Computed values

H2 Mg1 O2 [Cm] by DFT-r2SCAN → theoretical density 2.500 g/cc, average nearest-neighbor distance 1.185 Å, lattice parameter along the a axis 6.083 Å, unit cell dimension b 9.619 Å, unit-cell edge length c 3.058 Å, conventional unit-cell parameter β 120.0 ° [experiment: H2 Mg1 O2 (brucite, P-3m1): density 2.368 g/cm³ (X-ray density)]
Au2 Br4 Cs5 Rb1 [C2] by DFT-r2SCAN → theoretical density 4.261 g/cc, average nearest-neighbor distance 3.568 Å, lattice parameter along the a axis 8.863 Å, unit cell dimension b 15.41 Å, unit-cell edge length c 8.858 Å, conventional unit-cell parameter β 109.5 °
ordered Sc0.5Ga0.5N [Pmc21] by DFT-PBEsol → theoretical density 4.684 g/cc, average nearest-neighbor distance 1.978 Å, lattice parameter along the a axis 3.351 Å, unit cell dimension b 5.921 Å, unit-cell edge length c 5.100 Å
KLi4NBr2 [R-3m] by DFT-r2SCAN → theoretical density 2.738 g/cc, average nearest-neighbor distance 2.335 Å, lattice parameter along the a axis 3.893 Å, unit-cell edge length c 33.36 Å, average nearest-neighbor distance at the 6-coordinate K site 3.172 Å
Al3 Pd1 Ru2 [Cmmm] by DFT-r2SCAN → theoretical density 8.020 g/cc, average nearest-neighbor distance 2.563 Å, lattice parameter along the a axis 4.191 Å, unit cell dimension b 12.63 Å, unit-cell edge length c 3.046 Å, average nearest-neighbor distance at the 14-coordinate Pd site 2.776 Å
SiGe7 [P-4m2] by DFT-r2SCAN → theoretical density 4.963 g/cc, average nearest-neighbor distance 2.437 Å, lattice parameter along the a axis 3.990 Å, unit-cell edge length c 11.28 Å, average nearest-neighbor distance at the 4-coordinate Si site 2.417 Å
MnSnN2 [I-42d] by DFT-r2SCAN (remark: not the ground state) → theoretical density 5.872 g/cc, average nearest-neighbor distance 2.089 Å, lattice parameter along the a axis 4.868 Å, unit-cell edge length c 9.624 Å, average nearest-neighbor distance at the 4-coordinate Mn site 2.122 Å
Fe2 Mn1 Si1 [Fm-3m], +1.6% biaxial strain in the (110) plane by DFT-PBEsol → theoretical density 7.540 g/cc, average nearest-neighbor distance 2.382 Å, shortest bond length from Mn to its first coordination sphere 2.388 Å, longest Mn bond length in the first coordination shell 2.424 Å, εzz (z normal to the (110) plane) -1.195 %
La6As2PSb3 [C2/m] by DFT-r2SCAN → theoretical density 5.943 g/cc, average nearest-neighbor distance 3.132 Å, lattice parameter along the a axis 7.767 Å, unit cell dimension b 13.45 Å, unit-cell edge length c 7.819 Å, conventional unit-cell parameter β 109.3 °
Pb4CdTe5 [Immm] by DFT-HSE06 → theoretical density 7.875 g/cc, average nearest-neighbor distance 3.157 Å, lattice parameter along the a axis 4.537 Å, unit cell dimension b 6.478 Å, unit-cell edge length c 22.66 Å, average nearest-neighbor distance at the 6-coordinate Cd site 3.119 Å
Ge1 La4 O4 Pb3 [I4mm] by DFT-PBEsol → theoretical density 7.981 g/cc, average nearest-neighbor distance 2.608 Å, lattice parameter along the a axis 5.746 Å, unit-cell edge length c 16.56 Å, average nearest-neighbor distance at the 4-coordinate Ge site 3.108 Å
Al1 F5 Mn1 [Immm] by DFT-HSE06 → theoretical density 3.409 g/cc, average nearest-neighbor distance 1.829 Å, lattice parameter along the a axis 3.599 Å, unit cell dimension b 6.306 Å, unit-cell edge length c 7.593 Å, average nearest-neighbor distance at the 2-coordinate Mn site 2.019 Å [experiment: Al1 F5 Mn1 (Ama2): density 3.52 g/cm³ (pycnometry)]
Hf2InO [R3m] by DFT-r2SCAN → theoretical density 12.12 g/cc, average nearest-neighbor distance 2.508 Å, lattice parameter along the a axis 3.124 Å, average nearest-neighbor distance at the 6-coordinate O site 2.319 Å
Ag1 Cu3 Hg2 [P-3m1] by DFT-r2SCAN → theoretical density 12.49 g/cc, average nearest-neighbor distance 2.683 Å, lattice parameter along the a axis 4.450 Å, unit-cell edge length c 5.423 Å, average nearest-neighbor distance at the 14-coordinate Ag site 2.886 Å
O2 Sr1 Zn1 [Cmcm] by DFT-HSE06 → theoretical density 5.548 g/cc, average nearest-neighbor distance 2.122 Å, lattice parameter along the a axis 3.342 Å, unit cell dimension b 11.39 Å, unit-cell edge length c 5.815 Å, average nearest-neighbor distance at the 6-coordinate Sr site 2.588 Å
Ba1 Cu4 O6 Pb1 [C2/m] by DFT-r2SCAN → theoretical density 6.723 g/cc, average nearest-neighbor distance 2.022 Å, lattice parameter along the a axis 7.887 Å, unit cell dimension b 7.537 Å, unit-cell edge length c 6.098 Å, conventional unit-cell parameter β 108.8 °